{"compound": "tetragonal InAgZn2Te4", "space_group": "I-42m", "method": "HSE06", "volume [A^3/atom]": 31.5}
{"compound": "MoAu", "space_group": "Pmmn", "system": "on the lattice of TaAu", "method": "PBEsol", "remark": "doubtful", "⟨v_F⟩ [10⁵ m/s]": 3.450}
{"compound": "tetragonal Ag4Mg2Sr", "space_group": "I4/mmm", "method": "PBEsol", "isotropic shear modulus μ (Hill approximation) [GPa]": 23.96, "Young's modulus (Voigt–Reuss–Hill average) [GPa]": 63.48, "elastic stiffness coefficient c11 [GPa]": 102.8, "elastic stiffness coefficient c12 [GPa]": 54.03, "elastic stiffness coefficient c13 [GPa]": 31.17, "elastic stiffness coefficient c33 [GPa]": 106.4}
{"compound": "rhombohedral Bi2Te3", "space_group": "R-3m", "system": "+1.5% uniaxial strain along [11-20]", "method": "rev-vdW-DF2", "calculated band-gap energy [eV]": 0.25, "measured": "unstrained Bi2Te3 (trigonal, R-3m): band gap = 0.13 eV"}